1. rhombohedral RhCo3 (space group R-3m), Ni_Co center (site 4 of 4), 16.7% Ni: PBEsol average DOS within approximately ±0.4 eV of the Fermi level 1.302 states/eV per atom, spin polarisation in the vicinity of the Fermi level -36.90 %, total spin magnetic moment of the cell 9.944 μB, maximum site-projected spin moment 1.778 μB
2. VRh (space group P4/mmm), (110) surface, 3.8 Å film: r2SCAN work function 4.52 eV
3. Ba3Hf2MnO9 (space group P-3m1): r²SCAN+rVV10 maximum site-projected spin moment 2.649 μB
4. monoclinic Sb4STe5 (space group Cm), nanosheet, 1 layer: HLE17 (remark: doubtful) conduction band minimum below the vacuum level 5.15 eV